DFT results

DFT (r2SCAN) gives Zr6MnAg in No. 139 a product of resistivity and electron mean free path along the least favourable axis of 26.2 ×10⁻¹⁶ Ω m².

DFT (r2SCAN) predicts that YZr2Si2 in No. 127 has an absorptive part of the interband relative permittivity at 3 eV of 15 and an absorptive part of the interband relative permittivity at 5 eV of 11.

DFT (r2SCAN) gives HfRu4Sn3 in No. 139 a volume per atom of 16.4 Å³/atom.

r²SCAN + SOC predicts that half-Heusler NbRhSn has a magnitude of the valence-band spin splitting of 64 meV and a conduction band spin-splitting energy of 0.00 meV.

DFT (r2SCAN) predicts that Ba2CePtO6 in Fm-3m has a bulk/shear modulus ratio of 2.28, a longitudinal wave speed c_L of 5.58 km/s, a speed of sound (transverse waves) of 2.94 km/s, a Debye-averaged speed of sound of 3.28 km/s, a T_D of 396 K and a glass limit of κ_lat of 1.0 W/(m K).

r²SCAN+U gives double perovskite Ca2MnWO6 a number of electrons in occupied 3d states per Mn atom of 5.2, a mean energy of the filled manganese 3d states measured from the valence band edge of -2.37 eV, a number of electrons in occupied 5d states per W atom of 3.0, a mean energy of the filled tungsten 5d states measured from the valence band edge of -5.56 eV, a number of electrons in occupied 2p states per O atom of 5.1 and a mean energy of the filled oxygen 2p states measured from the valence band edge of -3.60 eV.

DFT (r2SCAN) predicts that Sr2MgNi4Ge3 in No. 115 has a bare intraband plasma frequency ħω_p of 4.11 eV, a lowest of the three principal unscreened plasma energies of 3.38 eV, an energy of the lowest-lying plasmon of 14.00 eV, a quasi-static Q_LSPR (−ε_1/ε_2) at 633 nm of 0.54, an α_s (opaque sample) of 39 % and a light transmittance τ_v of a 10 nm layer of 39 %.

DFT (r2SCAN) gives YMg2Rh2 in No. 127 a shear modulus of elasticity of 45.4 GPa, an elastic modulus (E) of 118 GPa, a Poisson's ratio of 0.30, a calculated density of 6.35 g/cm³, a hydrostatic bulk modulus of 95.4 GPa and a universal anisotropy factor A_U of 0.10.